At the HSE06 level, the Si¹⁺–O–Si⁴⁺ hop of germanium in model A of the interface between (110) silicon and SiO2 (crossing path 8, Si–O–Si bond angle of 135°) subjected to -0.1% strain shows a diffusion barrier of 1.32 eV.
At the r2SCAN (VASP, free layers: 2, k points: 12, layers: 4, spin orbit: False) level, atomic oxygen on an Ir monolayer on Os/Ir(111) shows an O chemisorption energy at 1/4 ML of -1.54 eV and a surface-normal vibrational wavenumber of O at 1/4 ML of 499 1/cm.
According to PET-MAD (a learned potential), O/V(110) (1000 L O2 at 250 K) has an E_ads of the last O atoms of -3.83 eV and an integral adsorption energy per O atom of -5.56 eV.
According to HSE06, F hopping along O-Si⁴⁺-O in amorphous SiO2, model D (around 25: Si-O-Si 117° and 124°) with charge -1 has a diffusion barrier of 1.58 eV.
According to PET-MAD (a learned potential, unrelaxed), substitutional Sb on Si site 1 (2 Ge and 2 Si neighbors) in layer 1 of the a-Ti0.33(Si,Ge)0.67/Si0.5Ge0.5 interface (sample 2) has a bulk-to-site segregation energy of -0.44 eV.
According to r2SCAN (VASP, unrelaxed), P in a void of the film (site 3, with 2 Ti, 2 Ge and 2 Si as neighbours) at a contact of amorphous Ti0.50(Si,Ge)0.50 on Si0.5Ge0.5, sample 17 has a bulk-to-site segregation energy of -0.18 eV and an n-SBH change of 0.034 eV.
According to r2SCAN (our DFT code, on a learned potential's structure, mesh ang: 32), a (10-11) grain boundary in Ru with C in hole 3 and C for its roomy atom, in a 2-fold cell has a segregation energy per defect of 0.15 eV and a boundary energy γ of 0.78 J/m^2.
According to r2SCAN, a Σ9(114) grain boundary in Mo has a volume expansion per unit boundary area of 0.292 Å and an area-specific resistance of 0.866 fΩ m².
At the r2SCAN level, the tungsten Σ19(116) boundary with Cl incorporated interstitially at position no. 1 shows a volume expansion per unit boundary area of 0.739 Å and an area-specific resistance of 1.195 fΩ m².
At the r2SCAN level, a (10-13) grain boundary in Ru with interstitial S at site 1 and substitutional S at the loose site shows a segregation energy per defect of -1.56 eV, a boundary energy γ of -1.44 J/m^2, a volume expansion per unit boundary area of 1.31 Å and an area-specific resistance of 0.707 fΩ m².
According to r2SCAN (VASP, relaxed, arrangements: 2, force limit: 0.01), an elementary silicon diffusion step along the O–Si⁴⁺–O linkage in model A of the Si(001)–SiO2 boundary (around site 1, Si–O–Si = 118° and 132°) has a formation energy referenced to the atom in crystalline Si of 4.77 eV.
According to r2SCAN (VASP, on a learned potential's structure, coarse mesh), a Σ13(134) Rh grain boundary with F at interstitial site 2 has a segregation energy per defect of -2.41 eV.